Simulation summary

| crystal | space group | theory | average DOS within approximately ±0.2 eV of the Fermi level [states/eV per atom] |
|---|---|---|---|
| Sc5Ni4Zn | #123 | PBEsol | 0.713 |